Cu(100), with half a layer of Cl in fourfold hollows (c(2×2)), recoil ejection of Cu from the surface, kick along the outward normal to the Cu atom, which has 8 Cu-Cu and 2 Cu-Cl bonds to the surface and lies 1.66 Å below the highest atom, 1.01 nm² cell at 0 K by DFT-r2SCAN → pre-kick average length of its Cu-Cu surface bonds 2.53 Å, average Cu-Cl bond length to the surface before the kick 2.44 Å, initial Bader charge of the Cu recoil atom 0.25 e, average net atomic charge (Bader) per Cl atom bonded to it before the recoil is applied -0.53 e, average net atomic charge (Bader) per Cu atom bonded to it before the recoil is applied 0.13 e